formula	case	method	remark	fragmentation energy at 0 K [eV]
gas-phase reaction SnH2(OH)⁻ → SnH2 + OH⁻	-	ωB97M-V//ωB97X-D3(BJ)	not checked against measurements	3.08
the gas-phase dissociation PGMEA⁻ (in loosely held pieces) → CH3OCH2CHCH3 + OAc⁻	parent molecule: 1-methoxy-2-propyl acetate	ωB97M-V//ωB97X-D3(BJ)	not checked against measurements; the ion is at best metastable	0.46
the gas-phase dissociation MnF2⁻ → MnF⁻ + F	-	ωB97M-V//ωB97X-D3(BJ)	not checked against measurements	5.49
gas-phase dissociation 2-C4F6⁻ → CF3CCCF2 + F⁻	parent molecule: hexafluoro-2-butyne	ωB97M-V//ωB97X-D3(BJ)	not checked against measurements	2.48
gas-phase dissociation PdCpF⁻ → PdCp⁻ (rearranged) + F	-	ωB97M-V//ωB97X-D3(BJ)	not checked against measurements	4.52
the gas-phase dissociation POI⁺ → PI + O⁺	-	ωB97M-V//ωB97X-D3(BJ)	not checked against measurements; unsure, as CCSD(T) disagrees	10.60
the gas-phase dissociation InMe2I⁻ → InMeI + CH3⁻	-	ωB97M-V//ωB97X-D3(BJ)	not checked against measurements	3.59
RuF2⁺ formation from gaseous RuOF2⁺ by neutral loss of O	-	ωB97M-V//ωB97X-D3(BJ)	not checked against measurements; unsure, as CCSD(T) disagrees; a ground state's spin is unsure	3.41
gas-phase dissociation SiH2Me⁻ → SiHMe⁻ + H	-	ωB97M-V//ωB97X-D3(BJ)	not checked against measurements	3.32
gas-phase reaction CrO(OH)⁻ → Cr(OH)⁻ + O	-	ωB97M-V//ωB97X-D3(BJ)	not checked against measurements; unsure, as CCSD(T) disagrees	5.53
H⁻ + CF3CF2CHOH dissociation channel of the weakly bound gas-phase adduct C2F5CH2OH⁻	parent molecule: 2,2,3,3,3-pentafluoro-1-propanol	ωB97M-V//ωB97X-D3(BJ)	not checked against measurements	3.44
gas-phase dissociation ZrMeCl2⁻ → ZrCl2⁻ + CH3	-	ωB97M-V//ωB97X-D3(BJ)	not checked against measurements; a ground state's spin is unsure	2.71
CH2F⁺ formation from gaseous CH2FI⁺ by neutral loss of I	-	ωB97M-V//ωB97X-D3(BJ)	not checked against measurements	1.50
gas-phase reaction CF3SF5⁻ → SF4CF3 + F⁻	parent molecule: trifluoromethylsulfur pentafluoride	ωB97M-V//ωB97X-D3(BJ)	not checked against measurements	2.47
the gas-phase dissociation SiCl2(NH2)2⁺ → SiCl2(NH2) + NH2⁺	-	ωB97M-V//ωB97X-D3(BJ)	not checked against measurements	6.47
gas-phase dissociation SiMe(NMe2)3⁺ → SiMe(NMe2)2⁺ + NMe2	-	ωB97M-V//ωB97X-D3(BJ)	not checked against measurements	1.99
bond cleavage in isolated RuCl3(OH)⁻ giving RuCl3⁻ + OH	-	ωB97M-V//ωB97X-D3(BJ)	not checked against measurements	2.68
gas-phase dissociation Ru(EtCp)Et(CO)2⁺ → RuEt(CO)2⁺ + EtCp	-	ωB97M-V//ωB97X-D3(BJ)	not checked against measurements	3.29
dissociation of GaCl(AsH3)⁺ into GaCl⁺ and AsH3 in the gas phase	-	ωB97M-V//ωB97X-D3(BJ)	not checked against measurements	1.57
gas-phase dissociation ScI2(OH)⁺ (rearranged) → ScI2⁺ + OH	-	ωB97M-V//ωB97X-D3(BJ)	not checked against measurements	3.60
unimolecular decomposition of the isolated C6F12O cation to (CF3)2CFCO + C2F5⁺	parent molecule: perfluoro(2-methyl-3-pentanone)	ωB97M-V//ωB97X-D3(BJ)	not checked against measurements	1.42
gas-phase dissociation SiH2(NEtMe)⁻ → SiH(NEtMe) + H⁻	-	ωB97M-V//ωB97X-D3(BJ)	not checked against measurements	2.46
loss of neutral Ga from gas-phase Ga(OH)⁺ to give OH⁺	-	ωB97M-V//ωB97X-D3(BJ)	not checked against measurements	7.99
gas-phase dissociation SiPhF3⁺ → SiPhF2 + F⁺	-	ωB97M-V//ωB97X-D3(BJ)	not checked against measurements	15.01